Calculated properties

CrNb3 (P4/mmm) / HSE / bulk elastic modulus 189 GPa
ZrHf2S6 (Cm) / r²SCAN / minimum first-shell distance around S 2.512 Å / first-shell S bond distance (max.) 2.629 Å
IrCu2Al (I4/mmm) / r2SCAN+rVV10 / formation enthalpy -0.25 eV atom⁻¹
Zn2Ba4AsP3 (Cm) / GGA-PBEsol / bulk elastic modulus 45 GPa
YKFr2Br6 (Fm-3m) / LDA+SOC / hole effective mass (harmonic mean over directions) 1.492 m_e / VRH shear modulus G 7.51 GPa / aggregate Young's modulus Y (VRH) 20.09 GPa / elastic constant C11 49.79 GPa / elastic constant C12 5.84 GPa
SrPb3O4 (Pm-3m) / HSE / calculated electronic band gap 0.00 eV
Sn2FeLiO6 (R3) / r²SCAN (remark: not the ground state) / volume per atom 11.2 Å3/atom
hafnium diantimonide (P4/nmm) / HSE / formation enthalpy -0.45 eV atom⁻¹
YLiSSe (R3m) / r²SCAN / a-axis length 3.986 Å / length of lattice vector c 19.00 Å / density 3.942 g/cc / average nearest-neighbor distance 2.760 Å
Mo2NbHf (Pm), in the unit cell of TiNbMo2 / r²SCAN / electron-phonon coupling strength λ 0.638 / electronic mean free path ℓ at 300 K 5.492 nm
ZrHf2S4Te2 (P3m1), at 2 GPa / r²SCAN / electronic DOS in a window of about ±0.2 eV centered on the Fermi energy 0.196 states/eV per atom
LaGeN2F (Cmcm), -1.6% uniaxial strain along [100] / HSE / a-axis length 3.651 Å / b-axis length 11.02 Å / length of lattice vector c 7.775 Å / density 5.491 g/cc / average nearest-neighbor distance 2.033 Å / minimum first-shell distance around F 2.568 Å